Formula, Symmetry, Functional, Atomic volume [Å^3/atom]
titanium iron silicide TiFe2Si, No. 225, rev-vdW-DF2, 11
Sb2Ga2O4SeS, I4mm, HSE06, 16